DFT results

Crystal	Space group	Case	Method	Remark	Result
amorphous oxide with a metal composition of In:Ga:Zn = 2:1:1	-	O atom (bonded to 1 In, 2 Ga and 1 Zn; 2.53 Å from the defect) at interstitial H (charge -1; as a hydroxyl; nearest metals Zn at 2.5 Å, Zn at 2.6 Å, In at 2.6 Å, In at 2.8 Å and Ga at 2.8 Å)	DFT-r2SCAN	not checked against measurements; a learned potential made the glass; metals trap two of the electrons, and in HSE06 such forms are almost never as stable as charge +1; includes a lasting rearrangement of the glass; without the cell's charged background, about 0.2 eV higher per unit of positive charge; with the core hole its sign may differ	initial-state ΔBE(O 1s) vs. the O mean in the defect-free film 0.26 eV; ΔEB(O 1s, initial state) with respect to the same site in the defect-free cell 0.40 eV
BaIrIn2	Cmcm	r2SCAN structure, axes a < c < b	r2SCAN + Boltzmann transport with a constant mean free path	not checked against measurements	orbital magnetoresistance with the field perpendicular to the current (three-axis average, field × mean free path = 100 T nm) 2.8 %; orbital magnetoresistance with the field perpendicular to the current (three-axis average, field × mean free path = 1000 T nm) 62 %; longitudinal orbital MR ratio [ρ(B) − ρ(0)]/ρ(0) at Bℓ = 100 T nm, three-axis mean 1.1 %; longitudinal orbital MR ratio [ρ(B) − ρ(0)]/ρ(0) at Bℓ = 1000 T nm, three-axis mean 18 %
Pt(111) with one Pt atom 2.3 Å below the surface replaced by Br	-	-	BEEF-vdW on rescaled rev-vdW-DF2 geometries	the same calculation in rev-vdW-DF2 missed its lab check on pure metals	substitutional formation energy E_f (μ_Br from gaseous HBr minus 1/2 H2, μ_Pt from bulk solid Pt) 2.72 eV; segregation energy E_seg with respect to the same type of site at a depth of 4.6 Å (negative if this site is favoured) -0.28 eV
6-cation-layer rutile (P42/mnm) SnO2(100) slab in vacuum	-	2×1 supercell, 1 NH3 adsorbed on each surface per 30 Å² cell	r2SCAN+rVV10	not checked against measurements; sensitive to the arrangement of H; the k-mesh can miss a band edge	Eea relative to the bulk conduction-band edge (mean of both sides) 4.51 eV
amorphous InGaZnO4 generated with a cooling rate of 270 K/ps	-	O atom (bonded to 1 In, 1 Ga and 1 Zn; 3.12 Å from the defect) at interstitial H (charge -1; as a hydroxyl; nearest metals Zn at 2.4 Å, Zn at 2.5 Å, Ga at 2.5 Å, Zn at 2.9 Å and Zn at 3.1 Å)	DFT-r2SCAN	such values missed their lab check; a learned potential made the glass; metals trap two of the electrons, and in HSE06 such forms are almost never as stable as charge +1; the sign means little, as η is near 1	¹⁷O quadrupole coupling constant (C_Q) -5.01 MHz; electric-field-gradient (EFG) asymmetry η 0.96
interstitial H in amorphous In-Ga-Zn oxide (In:Ga:Zn = 3:1:2)	-	charge 0, with H bonded to Zn at 1.75 Å, Zn at 1.90 Å, and 2.20 Å from the nearest O	DFT-r2SCAN	a learned potential made the glass	Bader net charge on hydrogen -0.17 e
C	Fd-3m	interstitial K, in the lowest form on its migration path	DD-r2SCAN	the same calculation in r2SCAN missed its lab check	lowest eigenvalue of the elastic dipole tensor in charge state +1, with the Fermi level at the VBM (positive for lattice expansion) 18.6 eV; middle principal elastic dipole moment at charge +1, Fermi level at VBM (sign convention: positive expands the crystal) 18.6 eV; P_max(q = +1, EF = E_VBM), largest eigenvalue of the elastic dipole tensor (positive = expansion) 122.4 eV
amorphous In-Ga-O with In:Ga = 1:2	-	O atom (bonded to 2 In and 1 Ga at 1.80 to 2.09 Å), sample 2, generated by quenching, no defect introduced	r2SCAN with semicore states	such values missed their lab check; a learned potential made the glass; the sign means little, as η is near 1	¹⁷O quadrupole coupling constant (C_Q) -4.52 MHz
gas-phase dissociation Zr(NHMe)4⁺ → Zr(NHMe)3 + NHMe⁺ (rearranged)	-	-	ωB97M-V//ωB97X-D3(BJ)	not checked against measurements	D(0 K) 2.65 eV
gas-phase reaction MoO2F2 → MoOF2 + O	-	-	CCSD(T)//PBE0-D3(BJ)	not checked against measurements	molar reaction enthalpy at 298 K 614.4 kJ mol⁻¹
clean Ru(0001)	-	reaction Hf(OiPr)4 → C12H27HfO4* + H* (by C-H scission; Hf(OiPr)4 = tetraisopropoxohafnium) at a full inhibitor layer of butanethiol (bound by BuSH → C4H9S* + ½ H2; 5.7 per nm²), less one molecule per cell,, 1.57 nm² surface unit cell, gas-phase pressure of 10 Pa	transition-state theory on rev-vdW-DF2//r2SCAN+rVV10	not checked against measurements; an unconfirmed saddle; assumes that the H is carried off; with estimated vibrations	log10 of the net rate per site in s⁻¹ at 150 °C, for this reaction in the absence of competing ones -9.2; log10 of the net rate per site in s⁻¹ at 250 °C, for this reaction in the absence of competing ones -8.3; log10 of the net rate per site in s⁻¹ at 350 °C, for this reaction in the absence of competing ones -7.7
clean W(110)	-	reaction HfCp(NMe2)3 → C11H22HfN3* + H* (by C-H scission; HfCp(NMe2)3 = (cyclopentadienyl)tris(dimethylamido)hafnium) at a full inhibitor layer of iodoethane (bound by EtI → C2H4* + I* + ½ H2; 2.7 per nm²), 1.48 nm² surface unit cell, gas-phase pressure of 10 Pa	transition-state theory on rev-vdW-DF2//r2SCAN+rVV10	not checked against measurements; a product has no bond to the surface, and might desorb; an unconfirmed saddle; the inhibitors move aside, over an unknown barrier; with estimated vibrations	log10 of the rate constant of the reverse reaction in s⁻¹ at 250 °C 9.0
free pair of neutral technetium and hafnium atoms	-	lowest state found, referenced to the free atoms	scalar-relativistic MP2	not checked against measurements	pair potential V(r) at r = 0.4 Å 7075.3 eV; pair potential V(r) at r = 0.45 Å 4946.4 eV; pair potential V(r) at r = 0.5 Å 3467.4 eV; pair potential V(r) at r = 0.6 Å 1815.1 eV; pair potential V(r) at r = 0.7 Å 1024.4 eV; pair potential V(r) at r = 0.8 Å 594.2 eV
gaseous RhCl2⁺	-	quintet, cation of: rhodium dichloride	PBE0-D3(BJ)//ωB97X-D3(BJ)	the singlet is spin-contaminated, so the true gap may differ much; a ground state's spin is unsure	quintet-to-singlet electronic energy change 0.35 eV
a Si vacancy with added 2 H near the interface of SiO2 on the polar faces of 4H-SiC	-	3.2 Å into the 4H-SiC from interface 1, the Si face, (0001), of 4H-SiC against SiO2	DFT-HSE06	one site in one model; the defect moves or rebonds away from this site; not checked against measurements	passivation energy (negative if exothermic) relative to molecular H2, for EF at the 4H-SiC mid-gap -3.27 eV
MAX-phase V2GeC	-	cell and coordinates from the r²SCAN meta-GGA	DFT-r2SCAN	-	ballistic conductance per unit area across the (0001) plane 0.697 ×10¹⁵ S/m²; ballistic conductance per unit area across the (10-10) plane 0.657 ×10¹⁵ S/m²; ballistic conductance per unit area across the (11-20) plane 0.652 ×10¹⁵ S/m²; ballistic conductance per unit area across the (10-11) plane 0.657 ×10¹⁵ S/m²